- Y10Sn3Te3 (space group P-62m): DFT (r2SCAN) net magnetization 0.2 μ_B/atom
- WSe2 (space group R3m): perturbation theory (r²SCAN) ε_inf specified in the AMSET settings 11.7
- (101)-oriented Sc6MgNi2 surface (space group Immm), non-spin-polarized: DFT (r2SCAN) vacuum work function 3.6 eV
- Ir2Cu (space group P-3m1): Eliashberg theory (on r²SCAN's linear response, with PBEsol's spin-orbit correction) linear specific heat coefficient γel (r2SCAN, incl. any SOC correction) 6.30 mJ/(mol K²), anisotropic Eliashberg Tc (r2SCAN, with any spin-orbit correction) 0.0 K, electron-phonon coupling constant λ 0.30, superconducting Tc within the isotropic approximation to Eliashberg theory 0.0 K, r2SCAN λ⟨ω²⟩ with spin-orbit correction where applied 98 meV², logarithmic moment ω_log of the Eliashberg spectral function at the r2SCAN level, after any spin-orbit correction 16.9 meV
- SnGe4Te4Se (space group R3m): AMSET without the carriers' screening of phonons (r²SCAN's bands fitted to HSE06's, with spin-orbit coupling) p-type Seebeck coefficient S (10¹⁹ cm⁻³, 600 K, AMSET) 347 μV K⁻¹, polar optical phonon scattering rate of holes in the pure crystal at 600 K 36.7 per ps
- LaSc(BO3)2 (space group R-3): hybrid DFT (HSE06) V/N 12 A^3/atom
- Pt3Cd2In2 (space group R-3m): DFT (r2SCAN) modulus of rigidity 39 GPa, tensile modulus 106 GPa
- CeZrSb (space group I4/mmm): DFT (r2SCAN) net magnetization 0.0 μ_B/atom
- MgZr4N5 (space group C2/m): DFT (r2SCAN) E_form -1.8 eV/atom
- HfZr3C4 (space group Pm-3m): DFT (r2SCAN) bulk elastic modulus 234 GPa
- Cu2MgGeSe4 (space group I-42m): Boltzmann equation in r²SCAN r2SCAN BTE coherent share of κ_lat at 300 K 2.40 %, max/min LTC anisotropy at 300 K (DFT-r2SCAN + BTE) 1.16, lowest directional κL at 300 K (r2SCAN, phonon BTE) 4.36 W/m·K, mean relative spectral width of the phonon modes at 300 K from Boltzmann transport theory at the r²SCAN level 2.27 %, r2SCAN BTE lattice thermal conductivity at 300 K, averaged over x, y and z 4.84 W/m·K
- Sr3Fe3NbSi2O14 (space group P321): r²SCAN+U (remark: the magnetic order is undecided) net magnetization 0.2 μ_B/atom
- cubic BaSnO3: r²SCAN, harmonic lowest zone-center optical phonon frequency from r2SCAN (imaginary modes shown as negative) 132 cm^-1, ω_max(Γ) (r2SCAN, no LO-TO splitting) 615 cm^-1, minimum r2SCAN phonon frequency at cell-doubling zone-boundary points (negative if imaginary) 77 cm^-1, largest imaginary phonon frequency (r2SCAN, given as negative, 0 if none) 0 cm^-1, maximum phonon frequency (r2SCAN) 754 cm^-1, mode-averaged phonon frequency ω_avg from the r2SCAN meta-GGA 291 cm^-1; vs expt.: highest zone-centre phonon 723 cm⁻¹ (cubic perovskite, single crystal, LO3 mode, flux-grown, far-IR spectroscopy)
- Sr5Ti5O13 (space group P4/m): DFT (r2SCAN) (remark: the magnetic order is undecided) maximum magnetic moment on an individual atom 0.41 Bohr magnetons, magnetisation μ0M 0.16 T, magnitude of the spin polarization at the Fermi level 89 %, E(lowest non-FM order) − E(FM) 2 meV per magnetic atom
- (001)-oriented Pt5B2 surface (space group C2/m): DFT (r2SCAN) vacuum work function 5.4 eV
- CdIn4Sb4S (space group I-4): r²SCAN with spin-orbit coupling E_inv (r2SCAN, negative for inverted bands) 0.12 eV